Simulation summary

When a neutral Sn vacancy in a sheet of SnO (36-atom cell) is calculated with PBE, the height between the outermost atoms is 2.430 Å, the mean outward shift of the defect site's first shell of neighbours is 0.293 Å and the largest shift of a host atom is 0.298 Å.
When ZrTaN2 (space group P-3m1) is calculated with PBEsol, the calculated band gap is 0.00 eV.
When the (010) surface of Ta2O5 (space group Cmmm) (13.1 Å film) is calculated with PBE, the electron affinity is 4.65 eV. Experiment gives Ta2O5 (phase not stated) an electron affinity of 3.2 eV.
We ran PBE+D3(BJ) on the (110) surface of rocksalt BaS (t_film = 15.7 Å) and found that its ionization energy is 3.79 eV. Measurements on BaS (cubic, Fm-3m) find an ionisation energy of 4.9 eV (298 K, photoelectric threshold).
When a sheet of GeSeSn₂Te₅ is calculated with PBEsol (remark: doubtful), the work function is 5.08 eV.
When a mercury dopant on a cadmium site (site 2 of 2) in Cd₂MgS₃ (space group P6₃mc, no. 186) (sublattice concentration 1/12) is calculated with PBE, the substitution energy is 1.06 eV.
We ran PBEsol on ZnGeHf2O6 (space group R3) and found that its volume is 12.0 Å³/atom.
We ran PBE on the (101̄0) surface of CoNiTe₄ (space group P3̄m1, no. 164) (t_film = 6.6 Å) and found that its surface energy is 0.45 J/m2.
When the (100) surface of Ag₄Br₅Na (space group C2/m, no. 12) (t_film = 17.9 Å) is calculated with LDA, the electron affinity is 5.48 eV.
When a neutral vacant titanium site in ordered TiW₀.₅Mo₀.₅Al₆ (space group I4/mmm, no. 139) (simulation box of 32 atoms) is calculated with PBE, the density of states within about 0.4 eV of the Fermi level is 0.393 states/eV per atom.
When the (112̄0) surface of AgCrS₂ (space group R3m, no. 160) (t_film = 5.3 Å) is calculated with PBE, the surface energy is 0.62 J/m2.
When Cd₄MgSe₆Zn (space group Cm, no. 8) is calculated with HSEsol, the calculated widest gap near the Fermi level is 1.856 eV and the calculated gap between filled and empty levels is 1.856 eV.